1. BAsO3 [R3c, no. 161]: r²SCAN+rVV10 calculated density 3.44 g/cm³, energy relative to the most stable decomposition products 78 meV per atom, atomisation energy per atom 5.44 eV/atom
2. LuFe2Ge2 [P4/nmm, no. 129]: r²SCAN largest local moment 2.69 μ_B, μ_0M_s 0.00 T, magnitude of the spin polarisation P at the Fermi energy 0.0 %, energy by which FM order is favored over the best competing order -41 meV per magnetic atom
3. Na2LiNbO4 [P21, no. 4]: r²SCAN G 17.4 GPa
4. Sc4Ir5In [P4/m, no. 83]: PBE calculated density 12.37 g/cm³, atomisation energy per atom 6.40 eV/atom, D(EF) 0.17 per eV per atom
5. HfRuSi [P-62m, no. 189]: r²SCAN cell volume per atom 15.5 Å³ per atom
6. As3F13 [P1]: r²SCAN+D4 calculated density 3.36 g/cm³, energy relative to the most stable decomposition products 8 meV per atom
7. LuGeSbO6 [P312, no. 149]: HSE06 cell volume per atom 11.8 Å³ per atom
8. RbCo2TaS4 [Cm]: r²SCAN+rVV10 formation energy from the elements -0.89 eV/atom
9. Th6ScHg3 [P63mc, no. 186]: r²SCAN cell volume per atom 30.0 Å³ per atom
10. SrTi(BO3)2 [R-3, no. 148]: r²SCANh net magnetization 0.00 μ_B/atom
11. CuBr [P6222, no. 180]: r²SCAN+D4 calculated density 5.88 g/cm³, energy relative to the most stable decomposition products 113 meV per atom; vs observed: CuBr (F-43m): density 5.1 g/cm³
12. EuNiGa4 [Cmcm, no. 63]: r²SCAN formation energy from the elements -0.51 eV/atom